Calculated properties

IrF4(100) slab in Fdd2, 9.4 Å thick by HISS => largest on-site spin moment 1.702 μ_B
PtAgF4 in Fmmm, Co_Pt center, 1 of 4 replaced by PBEsol => ΔE_sub -2.04 eV
CaZrMn4Si4 in P4/mmm, Pb substituting for Si (site 2 of 2), 1 in 16 by r²SCAN (remark: doubtful: the average over energy may be far from the value at the Fermi level itself, and can even change the other way) => electron spin polarization in an energy window around EF -28.05 %
Li2Ti6O13 in C2/m, Sn_Ti center (site 2 of 3), 1 of 12 replaced by PBEsol => ΔE_sub 4.85 eV
KCuSe(11-20) slab in P63/mmc, 8.2 Å thick by r²SCAN => ionization potential 3.92 eV
La4CoCl5(100) slab in C2/m, 16.0 Å thick by r²SCAN => ionization potential 2.59 eV
Zr3Ir2NiZnAl2 in Amm2 by PBEsol => Debye temperature derived from elastic moduli 346.0 K
RuIrCuAl in P4mm, (110) surface, 8.1 Å film by r²SCAN => electron work function 4.89 eV
CoNi7 in P-6m2, Vac_Ni (q = 0) center (site 3 of 3), 24-atom supercell by PBEsol => mean density of states in a window of roughly ±0.4 eV centred on EF 1.491 states/eV per atom, electron spin polarization in an energy window around EF -70.32 %, cell spin magnetic moment 18.33 μ_B, largest on-site spin moment 1.818 μ_B
W4Ni3 in P1, Ti_W center (site 2 of 4), 1 of 16 replaced by PBEsol => ΔE_sub -0.65 eV
MgLaGa2Al in I-4m2, La_Mg (q = 0) center, 25-atom supercell by PBEsol => mean density of states in a window of roughly ±0.4 eV centred on EF 0.495 states/eV per atom
Mg2Th in Fd-3m by r²SCAN+SOC => mean density of states in a window of roughly ±0.4 eV centred on EF 0.919 states/eV per atom